Calculated properties

formula  symmetry  method  theoretical band gap [eV]
C₁₃H₁₂Cl₂N₄OS  P-1  hybrid DFT (HSE06)  3.88
C3H16N6O2S3  C2/c  hybrid DFT (HSE06)  4.85